Simulation summary

BiSbSe2Te, freestanding sheet
functional: GGA-PBEsol
remark: without LO-TO splitting
maximum zone-center phonon frequency (no LO-TO splitting): 188 cm-1

YGa2N3 (P-3m1), on the lattice of YSc2N3
functional: DFT-LDA
remark: without LO-TO splitting
maximum zone-center phonon frequency (no LO-TO splitting): 557 cm-1

NiCu2 (Fm-3m)
functional: GGA-PBE
remark: doubtful: differences from other cells or methods may come from unequal k-meshes, smearings or other settings; without LO-TO splitting
maximum zone-center phonon frequency (no LO-TO splitting): 252 cm-1

Hg6SeSTe4 (C222)
functional: PET-MAD-S 1.6+D3(BJ) (machine-learned potential)
remark: without LO-TO splitting
maximum zone-center phonon frequency (no LO-TO splitting): 226 cm-1